DFT results

Ba₂FeS₄ (space group P2₁/m, No. 11) | r2SCAN+rVV10 | shear modulus μ 19 GPa | elastic modulus 48 GPa
BeInAlSiN₄ (space group Pc, No. 7) | r2SCAN | shear modulus μ 120 GPa | elastic modulus 299 GPa
Gd₈Hf₈O₂₇ (space group P4̄m2, No. 115) | r2SCAN | shear modulus μ 96 GPa | elastic modulus 243 GPa
LiLu₂AgTe₄ (space group P4̄, No. 81) | r2SCAN+rVV10 | shear modulus μ 24 GPa | elastic modulus 62 GPa
MgWN₂ (space group P6̄m2, No. 187) | r2SCAN | shear modulus μ 209 GPa | elastic modulus 500 GPa
Ta₄Co₃Au₂ (space group I4/mmm, No. 139) | r2SCAN | shear modulus μ 69 GPa | elastic modulus 186 GPa
Ta₂Si₃As (space group P3₁12, No. 151) | r2SCAN | shear modulus μ 132 GPa | elastic modulus 318 GPa
CsTa2S4 (space group Pmmn) | r2SCAN | shear modulus μ 26 GPa | elastic modulus 68 GPa
Ca9W2O9 (space group P4/nmm) | r2SCAN | shear modulus μ 86 GPa | elastic modulus 211 GPa
KSr₄GaAs₂Te₃ (space group P4₂/m, No. 84) | r2SCAN+rVV10 | shear modulus μ 18 GPa | elastic modulus 46 GPa
hexagonal Mg₂Ni (space group P6₂22, No. 180) | r2SCAN | shear modulus μ 32 GPa | elastic modulus 84 GPa
Ra₅Sb₄Te₃ (space group C2/m, No. 12) | r2SCAN+rVV10 | shear modulus μ 14 GPa | elastic modulus 36 GPa
Mn₂FeO₅ (space group Cmcm, No. 63) | r2SCAN | shear modulus μ 64 GPa | elastic modulus 172 GPa
A15 Mo₃Ge | r2SCAN | shear modulus μ 128 GPa | elastic modulus 329 GPa
La₂TiVO₆ (space group P2₁/c, No. 14) | r2SCAN+U | shear modulus μ 83 GPa | elastic modulus 212 GPa
Co₂TaSbO₆ (space group P2₁, No. 4) | r2SCAN+U+rVV10 | shear modulus μ 49 GPa | elastic modulus 133 GPa
Ta₉TlGaTe₄ (space group P4/mmm, No. 123) | r2SCAN | shear modulus μ 30 GPa | elastic modulus 79 GPa
Cu₂SnP (space group R3̄m, No. 166) | r2SCAN | shear modulus μ 15 GPa | elastic modulus 41 GPa
K2TaVN4 (space group Pbca) | r2SCAN | shear modulus μ 37 GPa | elastic modulus 93 GPa
Mn₅SiB₂ (space group I4/mcm, No. 140) | r2SCAN | shear modulus μ 135 GPa | elastic modulus 317 GPa
ordered Ba₀.₂₅Sr₂.₇₅Fe₂O₆ (space group C2/m, No. 12) | r2SCAN+U | shear modulus μ 58 GPa | elastic modulus 150 GPa
Ag2HgSiTe4 (space group P-42m) | r2SCAN+rVV10 | shear modulus μ 12 GPa | elastic modulus 33 GPa
Y₃BiO₆ (space group R3̄, No. 148) | r2SCAN+rVV10 | shear modulus μ 56 GPa | elastic modulus 148 GPa
InIrTeS3 (space group P3m1) | r2SCAN+rVV10 | shear modulus μ 22 GPa | elastic modulus 58 GPa
ThPd5 (space group P6/mmm) | r2SCAN | shear modulus μ 51 GPa | elastic modulus 137 GPa
CsSc₅Hf₂Te₁₂ (space group P3̄, No. 147) | r2SCAN+rVV10 | shear modulus μ 14 GPa | elastic modulus 35 GPa
HgScIO₆ (space group P312, No. 149) | r2SCAN+rVV10 | shear modulus μ 27 GPa | elastic modulus 74 GPa
TiCrC₂ (space group P2₁/m, No. 11) | r2SCAN | shear modulus μ 162 GPa | elastic modulus 402 GPa
Sr3B2N4 (space group Cmmm) | r2SCAN | shear modulus μ 35 GPa | elastic modulus 90 GPa
KY₂CuS₄ (space group Cmcm, No. 63) | r2SCAN | shear modulus μ 35 GPa | elastic modulus 87 GPa
YNb₂C₃ (space group P6₃/mmc, No. 194) | r2SCAN | shear modulus μ 151 GPa | elastic modulus 372 GPa
TiIrPt₂ (space group P4/mmm, No. 123) | r2SCAN | shear modulus μ 149 GPa | elastic modulus 381 GPa